DFT results

At the HSE06-D3//r2SCAN+rVV10 level, CF3COOH adsorbed on amorphous SiO2 with 2.1 OSiMe3 and 2.1 OH per nm² (coverage 0.69 per nm², reacted: C3H4O2F3 (with CH3 from the surface, on Si)) (remark: not checked against measurements; one small patch, and a learned potential made the glass; the surface is metastable, as it has a lower form; other products may be lower) shows an adsorption energy of the reacted state relative to the gas-phase molecule (negative if exothermic) of -1.61 eV.
According to vdW-DF2, SiI4 adsorbed on bare Ru(0001) (coverage 0.99 per nm², reacted: split into Si (on Ru) and 4 × I (on Ru), 4 I-Si bonds opened) (remark: the same calculation in r2SCAN+rVV10 missed its lab check) has an adsorption energy of the reacted state relative to the gas-phase molecule (negative if exothermic) of -5.90 eV.
At the RPBE-D3//r2SCAN+rVV10 level, InMe3 adsorbed on Si(100)-(2×1), with one Cl on each dimer atom (coverage 0.85 per nm², reacted: split into InC2H6Cl (with Cl from the surface, unbound) and CH3 (on Si), 1 In-C bond opened) (remark: not checked against measurements; other products may be lower) shows an adsorption energy of the reacted state relative to the gas-phase molecule (negative if exothermic) of -1.26 eV.
According to RPBE, F2 adsorbed on Ir(111), with a quarter layer of O in fcc hollows (2×2) (coverage 0.98 per nm², reacted: split into 2 × F (on Ir), 1 F-F bond opened) (remark: not checked against measurements) has an adsorption energy of the reacted state relative to the gas-phase molecule (negative if exothermic) of -4.57 eV.